Simulation summary

amorphous Si28B6P4O75 (BPSG, 3 B : 2 P : 14 Si), one HF molecule, at one cell's bottleneck, in a ring of 7 Si, 1 B, 3 P and 11 O atoms, centred 2.33 Å from the nearest atom of the undisturbed glass, closest contact H to O 1.65 Å | PBE0-D3(BJ) on r2SCAN+rVV10 geometries (remark: not checked against measurements; the glass is a bond-switching model; for the intact gas, which may also react with the glass) | permeation energy barrier ΔE_perm (top of the easiest pathway through the glass, with the free gas as zero): -0.08 eV | diffusion activation energy ED (maximum along the most favourable pathway through the glass, measured from the most stable site): 0.70 eV
La2Si2O7 with an amorphous structure, one triplet O2 molecule | PBE0-D3(BJ) on r2SCAN+rVV10 geometries (remark: not checked against measurements; a learned potential made the glass; the search can miss sites where the gas takes an electron or reacts; in some cells one of the path's saddles is unconfirmed, so the barrier may be too low, or a lower path may be missing, or the barrier is only a lower bound for its path) | median permeation barrier over 5 cells (highest point on the lowest-barrier path through the glass, relative to the free gas): 2.17 eV | median Ea for diffusion (highest transition state on the easiest route through the glass vs. the most stable site, n = 5 cells): 1.80 eV
Na2Si2O5 with an amorphous structure, one H2 molecule | rev-vdW-DF2 on r2SCAN+rVV10 geometries (remark: not checked against measurements; a learned potential made the glass; in some cells the top is approximate, as no saddle converged, or one of the path's saddles is unconfirmed, so the barrier may be too low, or a lower path may be missing) | median permeation barrier over 5 cells (highest point on the lowest-barrier path through the glass, relative to the free gas): 0.72 eV | median Ea for diffusion (highest transition state on the easiest route through the glass vs. the most stable site, n = 5 cells): 0.76 eV
GeSe with an amorphous structure, one He atom, in the limiting constriction of one cell, whose centre lies 1.94 Å from the nearest atom of the undistorted network, shortest contact 2.47 Å for He···Ge | r2SCAN+rVV10 (remark: not checked against measurements; a learned potential made the glass) | permeation energy barrier ΔE_perm (top of the easiest pathway through the glass, with the free gas as zero): 0.70 eV | diffusion activation energy ED (maximum along the most favourable pathway through the glass, measured from the most stable site): 0.51 eV | ZPE correction to the activation energy of permeation: 0.05 eV